Computed values

At the GGA-PBE level, Nb3B3C (space group Cmcm) shows a computed band gap E_g of 0.00 eV.
At the HSE06 hybrid DFT level, LiKF2 (space group I-42d) shows a computed band gap E_g of 8.54 eV.
At the HSE06 hybrid DFT level, NiSr2O3 (space group Cmcm) shows a computed band gap E_g of 0.67 eV.
At the r2SCAN meta-GGA level, RhAlSr2O6 (space group Fm-3m) shows a computed band gap E_g of 0.00 eV.